{"formula": "NiCl adsorbed on Si-terminated NiSi2(111) precovered with 15.6 Ni per nm²", "case": "1.15 nm² cell", "xc": "rev-vdW-DF2", "q_Bader(ads) [e]": -0.33, "work-function difference between the surface with and without the adsorbate [eV]": 0.27, "highest unscaled harmonic adsorbate frequency ω_max [cm^-1]": 335}
{"formula": "GaAs", "case": "Bi substituting for Ga (Bi_Ga), spin state with total moment 1 μB for defect charge +1 and 0 μB for defect charge 0", "xc": "HISS + one-dimensional multiphonon theory with HSE06 coupling", "remark": "other routes probably dominate; such values missed their lab check badly, and real capture can be far faster", "σ_n(T = 300 K) for direct multiphonon capture of an electron at a defect of charge +1 [cm²]": 1.5e-22}
{"formula": "a-InGaZnO4 cooled at a rate of 3 × 10¹² K/s", "case": "In atom (with a share of the trapped electrons; neighbours O at 2.18, 2.29, 2.35 and 2.51 Å; nearest metal Zn at 2.63 Å; 2.6 Å from the defect) at interstitial H (charge -1; as a hydroxyl; nearest metals Zn at 2.5 Å, In at 2.5 Å, Zn at 2.5 Å, In at 2.6 Å and Zn at 2.6 Å)", "xc": "HSE06 on r²SCAN geometries", "remark": "such values missed their lab check, which had only other elements; a learned potential made the glass; it may ionize in a larger cell; metals trap two of the electrons, and in HSE06 such forms are almost never as stable as charge +1; includes a lasting rearrangement of the glass", "C_Q(¹¹⁵In) [MHz]": -378, "quadrupolar asymmetry parameter η_Q": 0.53}
{"formula": "Na-doped ZnTe (F-43m, 6.25% of Zn sites substituted, 1.1×10²¹ cm⁻³)", "case": "non-SOC calculation, ordered array of charge-neutral dopants, undoped r2SCAN+rVV10 cell parameters", "xc": "LAK on r²SCAN geometries", "remark": "not checked against measurements", "E_VBM − E_F [eV]": 0.215, "E_C − E_F [eV]": 2.369}
{"formula": "Ge(110), with one H on each top Ge atom, after adsorbing 4.4 H per nm²", "case": "removal of one surface atom as GeH2(g), 1.36 nm² cell", "xc": "r²SCAN+rVV10", "remark": "not checked against measurements; a rebuilt layer, which a real surface needn't reach; an upper bound", "ΔE_removal at the most favorable site found, with any ligands drawn from the surface [eV]": 2.29}
{"formula": "an extra Rh atom in amorphous Zn2SiO4", "case": "charge +3, Fermi level at mid-gap, mean over cells' lowest sites", "xc": "DFT-r2SCAN", "remark": "not checked against measurements; a learned potential made the glass", "E_sol (ref. bulk Rh) [eV]": 2.32, "incorporation energy relative to an isolated Rh atom [eV]": -3.09}
{"formula": "cubic CdTe", "sg": "F-43m", "case": "(111)[-1-12] shear loading, all other σ_ij = 0", "xc": "DFT-PBEsol", "remark": "the same calculation in r2SCAN missed its lab check; in r2SCAN an instability sets in before the peak", "theoretical strength in shear τ_th (first local maximum of the Cauchy stress) [GPa]": 4.25}
{"formula": "bixbyite In2O3", "case": "Mg substituting for In complexed with Si substituting for In (Mg_In–Si_In), charge +1, spin 1/2, on the In site with 6 O at a mean 2.18 Å and the In site with 6 O at a mean 2.19 Å, about C1 symmetry, nucleus: In with 6 O at 2.13 to 2.23 Å, 4.76 Å from the atom with the most spin", "xc": "r²SCAN on HSE06 geometries", "remark": "a lower, rearranged state exists", "¹¹⁵In nuclear quadrupole coupling constant [MHz]": 108, "site spin magnetisation (Voronoi-cell integration) [electrons]": 0.001}